Computed values

Compound, System, Theory, Remark, Bond dissociation energy at 0 K [eV]
gas-phase dissociation SiF3(NEt2) → SiF3 + NEt2, -, CCSD(T)//ωB97X-D3(BJ), not checked against measurements, 4.58
gas-phase dissociation ZrCl3(hmds) → ZrCl2(hmds) + Cl, hmds: bis(trimethylsilyl)amido, r2SCAN-D4//ωB97X-D3(BJ), not checked against measurements, 5.00